First-principles data

1. RbNa2BiCl6 (R3): r²SCAN+rVV10 mn* parallel to the (001) plane 1.2 mₑ, electron m* (∥ c) 2.0 mₑ
2. Ba2Co2PaO6 (R-3m, no. 166): r²SCAN+U mn* parallel to the (001) plane 14 mₑ, electron m* (∥ c) 3.9 mₑ
3. RbMoBr6 (C2/c, no. 15): r²SCAN+U+rVV10 effective mass of electrons at an angle of 3° to the normal of the (100) plane 0.34 mₑ, electron effective mass along [010] 0.52 mₑ, effective mass mn* for electrons 3° away from the c axis 5.7 mₑ
4. InSbS3 (C2/m, no. 12): r²SCAN+rVV10 electron effective mass along [010] 0.28 mₑ, effective mass mn* for electrons 22° away from the c axis 0.64 mₑ, effective mass of electrons at an angle of 6° to [101] 1.6 mₑ
5. NaBBr3 (P21/c, no. 14): r²SCAN+rVV10 electron effective mass along [010] 0.65 mₑ, conduction-band effective mass at 17° from the normal to the (001) plane 0.84 mₑ, effective mass of electrons at an angle of 17° to the crystallographic a axis 2.8 mₑ
6. SrEuGeSe4 (Ama2, no. 40): r²SCAN+rVV10 electron m* (∥ c) 0.38 mₑ, me*[100] 0.55 mₑ, electron effective mass along [010] 0.68 mₑ
7. NdSeCl (Pnma, no. 62): r²SCAN+rVV10 electron effective mass along [010] 0.94 mₑ, electron m* (∥ c) 1.1 mₑ, me*[100] 1.4 mₑ
8. BaSrW2O8 (I-4m2, no. 119): r²SCAN mn* parallel to the (001) plane 1.2 mₑ, electron m* (∥ c) 1.1 mₑ
9. BaEuH2Br2 (P4mm): r²SCAN mn* parallel to the (001) plane 0.45 mₑ, electron m* (∥ c) 0.93 mₑ
10. CaBi2O4 (R-3m, no. 166): r²SCAN+rVV10 mn* parallel to the (001) plane 0.93 mₑ, electron m* (∥ c) 6.2 mₑ
11. PbTiO4 (I41md): r²SCAN mn* parallel to the (001) plane 0.65 mₑ, electron m* (∥ c) 0.32 mₑ
12. Tl3Dy3HfS8 (R-3m, no. 166): r²SCAN+rVV10 mn* parallel to the (001) plane 0.43 mₑ, electron m* (∥ c) 3.4 mₑ
13. TlBi2NiO6 (R3): r²SCAN+U mn* parallel to the (001) plane 1.7 mₑ, electron m* (∥ c) 3.1 mₑ
14. SrSn2Te3 (Pmc21): r²SCAN+rVV10 electron m* (∥ c) 0.21 mₑ, me*[100] 0.26 mₑ, electron effective mass along [010] 0.39 mₑ
15. K2CdBr2F2 (I4/mmm): r²SCAN+rVV10 mn* parallel to the (001) plane 0.52 mₑ, electron m* (∥ c) 0.36 mₑ
16. ZrTaN3 (Pnma, no. 62): r²SCAN electron m* (∥ c) 0.74 mₑ, electron effective mass along [010] 0.88 mₑ, me*[100] 1.5 mₑ
17. NaAc2TaO6 (P21/c, no. 14): r²SCAN electron effective mass along [010] 1.4 mₑ, conduction-band effective mass at 8° from the normal to the (001) plane 3.0 mₑ, effective mass of electrons at an angle of 8° to the crystallographic a axis 5.5 mₑ
18. Y2MoO6 (I41/acd, no. 142): r²SCAN mn* parallel to the (001) plane 3.1 mₑ, electron m* (∥ c) 46 mₑ
19. Rb2AgBr2Cl2 (Pmm2, no. 25): r²SCAN+rVV10 electron effective mass along [010] 3.0 mₑ, electron m* (∥ c) 5.0 mₑ
20. Ga2GeBr8 (C2/m, no. 12): r²SCAN+rVV10 effective mass of electrons at an angle of 15° to the normal of the (100) plane 0.45 mₑ, electron effective mass along [010] 0.75 mₑ, effective mass mn* for electrons 15° away from the c axis 1.7 mₑ
21. CaBrCl (P21/m, no. 11): r²SCAN+rVV10 effective mass mn* for electrons 17° away from the c axis 0.75 mₑ, electron effective mass along [010] 0.87 mₑ, effective mass of electrons at an angle of 17° to the normal of the (100) plane 1.2 mₑ
22. Al2SnO4 (Ama2): r²SCAN electron m* (∥ c) 0.70 mₑ, me*[100] 0.79 mₑ, electron effective mass along [010] 1.7 mₑ
23. Rb2SiCl5F (I4mm, no. 107): r²SCAN+rVV10 mn* parallel to the (001) plane 0.57 mₑ, electron m* (∥ c) 0.71 mₑ
24. ZnGaAlSe4 (I-4): r²SCAN mn* parallel to the (001) plane 0.18 mₑ, electron m* (∥ c) 0.27 mₑ